{"compound": "Si(100)-(2×1) with H-Si-Si-H surface dimers (one H per dimer atom)", "system": "reaction Si-H* + MoO2Br2 → Si-Br* + MoHO2Br, 1.18 nm² cell", "method": "r2SCAN+rVV10", "product-state length of the newly formed Si–Br bond [angstrom]": 2.25}